Q: What does DFT (r2SCAN) give for a neutral Co-on-Fe antisite (next to 8 Co) in Fe3Co2 (I4/mmm) (25-atom cell)?
A: The average nearest-neighbor outward relaxation at the defect site is -0.007 Å and the largest displacement of a host atom is 0.007 Å.

Task: estimate the DFT (r2SCAN) result for a neutral Vac_Ti center (site 2 of 2) in SrPbTi2O6 (C2/m) (40-atom supercell).
Answer: average nearest-neighbor outward relaxation at the defect site 0.419 Å and largest displacement of a host atom 3.110 Å

Task: estimate the DFT (r2SCAN) result for a neutral Vac_Pd center in Rb2PdSSe (Imm2) (35-atom supercell).
Answer: average nearest-neighbor outward relaxation at the defect site 0.020 Å and largest displacement of a host atom 0.232 Å

Q: What does DFT (r2SCAN) give for a neutral Vac_Co center in FeCoPtNi (I-4m2) (32-atom supercell)?
A: The average nearest-neighbor outward relaxation at the defect site is -0.019 Å and the largest displacement of a host atom is 0.072 Å.

Q: What does DFT (r2SCAN) give for a neutral Ca vacancy in CaPd2O4 (I41/a) (28-atom cell)?
A: The average nearest-neighbor outward relaxation at the defect site is 0.193 Å and the largest displacement of a host atom is 0.268 Å.

Task: estimate the DFT (r2SCAN) result for a neutral Bi_Sc center (4-fold site) in Sc4BiS2 (P21/m) (28-atom supercell).
Answer: average nearest-neighbor outward relaxation at the defect site 0.240 Å and largest displacement of a host atom 0.560 Å

Task: estimate the DFT (r2SCAN) result for a neutral In-on-Zn antisite (site 3 of 3) in Zn12In (C2/m) (26-atom cell).
Answer: average nearest-neighbor outward relaxation at the defect site 0.070 Å and largest displacement of a host atom 0.598 Å

Task: estimate the DFT (r2SCAN) result for a neutral Vac_Cs center in CsTlO2 (R-3m) (28-atom supercell).
Answer: average nearest-neighbor outward relaxation at the defect site 0.056 Å and largest displacement of a host atom 0.105 Å